DFT results

With RPBE on r²SCAN+rVV10 geometries, we obtain for the Pt(111)/Pca2_1-Hf₀.₅Zr₀.₅O₂(111)/Pt(111) junction in short circuit (6 cation planes thick, ordered alloy, fcc Pt strained to fit the film, abrupt single-domain model, polarization counted from cubic fluorite, with Ta in place of all the outermost cations and 1/2 O added for each outermost cation at its top interface, at the bottom electrode) (remark: the same calculation in r2SCAN+rVV10 missed its lab check; an electrode reconstructed; includes any change in the interface's bonding) a change in the electron barrier on polarization switching (pointing away from the electrode minus toward it) of -0.08 eV.
Calculations on a shorted FeCAP made of (001)-oriented Pca21 ZrO₂ and W(110) electrodes (8 cation planes thick, bcc W strained to fit the film, abrupt single-domain model, polarization counted from cubic fluorite, with 1 O removed for each outermost cation at its top interface, at the bottom electrode) with LDA on r²SCAN+rVV10 geometries (remark: the same calculation in r2SCAN+rVV10 missed its lab check; includes any change in the interface's bonding) yield a change in the electron barrier on polarization switching (pointing away from the electrode minus toward it) of -0.47 eV.
With PBEsol on r²SCAN+rVV10 geometries, we obtain for a shorted capacitor of polar (Pca21) Hf0.5Zr0.5O2 (001) on Ti-ended TiN(111) and under W(110) (8 cation planes thick, ordered alloy, rock-salt TiN and bcc W strained to fit the film, abrupt single-domain model, polarization counted from cubic fluorite, at the top electrode) (remark: the same calculation in r2SCAN+rVV10 missed its lab check; includes any change in the interface's bonding) a change in the electron barrier on polarization switching (pointing away from the electrode minus toward it) of -0.58 eV.
With RPBE on r²SCAN+rVV10 geometries, we obtain for a shorted capacitor of polar (Pca21) HfO2 (001) between W(110) electrodes (8 cation planes thick, bcc W strained to fit the film, abrupt single-domain model, polarization counted from cubic fluorite, with 1 O removed for each outermost cation at its top interface, at the bottom electrode) (remark: the same calculation in r2SCAN+rVV10 missed its lab check; includes any change in the interface's bonding) a change in the electron barrier on polarization switching (pointing away from the electrode minus toward it) of -0.69 eV.